Simulation summary

[PBE] Ga₄Mn (Im-3m), neutral gallium self-interstitial, 30-atom cell, Mn-rich: formation energy = 1.7 eV
[PBEsol] β-Si₃N₄, neutral silicon self-interstitial, 28-atom cell, Si-rich: formation energy = 5.9 eV
[MS2] Zr2GeSiS2 (P-4m2), neutral Zr vacancy, 24-atom cell, from the pure elements (remark: doubtful: it includes the strain energy of another functional's geometry): formation energy = 4.5 eV
[PET-OMat-S (machine-learned potential)] W₂Ta₂Se₅Te₃ (P3m1), neutral hydrogen at an interstitial site, 36-atom cell, from the pure elements (remark: doubtful: it includes the strain energy of another functional's geometry): formation energy = -1.0 eV
[PBEsol] NbTi₂HfN₄ (Pmm2), neutral missing niobium atom, 32-atom cell, from the pure elements (remark: doubtful: it includes the strain energy of another functional's geometry): formation energy = 1.9 eV
[PBE] Na2Zn2AsSb (P4mm), neutral Zn-on-Na antisite (9-fold site), 24-atom cell, from the pure elements (remark: doubtful: it includes the strain energy of another functional's geometry): formation energy = 1.7 eV
[r²SCAN+rVV10] Al₄GaN₅ (R3m), neutral aluminum-on-gallium antisite, 40-atom cell, from the pure elements (remark: doubtful: it includes the strain energy of another functional's geometry): formation energy = -2.0 eV
[PBE] SnCuO2 (Pm), neutral Cu vacancy (site 2 of 3), 24-atom cell, from the pure elements: formation energy = 1.0 eV
[r²SCAN] Zr₃Hf₃C₂N₂ (P1), neutral nitrogen self-interstitial, 30-atom cell, from the pure elements (remark: doubtful: it includes the strain energy of another functional's geometry): formation energy = -3.6 eV
[PBE+D3(BJ)] Mo₂SSeTe₂ (P3m1), neutral missing sulfur atom, 24-atom cell, from the pure elements: formation energy = 3.8 eV
[PBE] SnGeO4 (Cmmm), neutral O vacancy (next to 1 Ge and 2 Sn), 24-atom cell, from the pure elements: formation energy = 3.6 eV
[r²SCAN] Si₃GeSn₂ (P3m1), neutral missing germanium atom, 24-atom cell, from the pure elements: formation energy = 2.6 eV
[MACE-MPA-0 (machine-learned potential)] MgZnGe2O6 (R3), neutral Zn interstitial, 40-atom cell, from the pure elements: formation energy = 2.8 eV
[PET-MAD-S 1.6+D3(BJ) (machine-learned potential)] Cu₃ScSe₃ (R-3), neutral selenium self-interstitial, 28-atom cell, from the pure elements: formation energy = 2.0 eV
[PBEsol] SnGeSiN₄ (Pm), neutral germanium-on-silicon antisite (site 1 of 2), 28-atom cell, from the pure elements: formation energy = 2.0 eV
[optB88-vdW] GaAl3As3Bi (R3m), neutral Ga vacancy, 32-atom cell, from the pure elements (remark: doubtful: it includes the strain energy of another functional's geometry): formation energy = 2.3 eV
[PBE] TiHfZr₂O₈ (Immm), neutral missing oxygen atom (next to 1 Hf and 2 Zr), 36-atom cell, from the pure elements (remark: doubtful: it includes the strain energy of another functional's geometry): formation energy = 6.6 eV
[PBE+D3] Nowotny–Juza ZnLiN, neutral nitrogen self-interstitial, 48-atom cell, from the pure elements (remark: doubtful: it includes the strain energy of another functional's geometry): formation energy = 2.8 eV
[PBEsol] Al₃Ti (C2/m), neutral missing titanium atom, 24-atom cell, Ti-rich: formation energy = 2.2 eV
[PBEsol] Sr11In3Al4 (Fm-3m), neutral In-on-Sr antisite (6-fold site), 36-atom cell, from the pure elements: formation energy = 0.7 eV
[LDA] Si2CGe (R3m), neutral C-on-Ge antisite (site 1 of 2), 32-atom cell, from the pure elements (remark: doubtful: it includes the strain energy of another functional's geometry): formation energy = -0.7 eV
[revPBE+D3(BJ)] γ-GaSe (R3m), neutral gallium-on-selenium antisite (site 1 of 2), under +2% of biaxial strain in the (0001) plane, 28-atom cell, Se-rich (remark: doubtful: it includes the strain energy of another functional's geometry): formation energy = 4.0 eV
[PBE] Ga₃AsSb₂ (I-4m2), neutral arsenic-on-antimony antisite, 30-atom cell, from the pure elements (remark: doubtful: it includes the strain energy of another functional's geometry): formation energy = -0.6 eV
[PBEsol] ZnCdO₂ (P3m1), neutral missing zinc atom (site 1 of 2), 32-atom cell, from the pure elements: formation energy = 5.7 eV